## ZnEt2 adsorbed on bare In0.5Ga0.5As(110), molecularly adsorbed at 0.51 per nm²
r2SCAN+rVV10 results
remark: the alloy is an ordered stand-in
shortest bond from adsorbate Zn to surface As: 2.48 Å
shortest bond from adsorbate C to surface Ga: 2.14 Å
largest change in Zn-C bond length on adsorption: 0.342 Å
largest change in C-H bond length on adsorption: 0.017 Å